HSEsol predicts that a neutral Cr antisite on the W site (site 2 of 2) in CrN6NbW4 (P-6m2) (periodic cell with 48 atoms) (remark: not the ground state) has a net spin moment of the cell of 14.54 μB and a largest spin moment on one atom of 2.798 μB.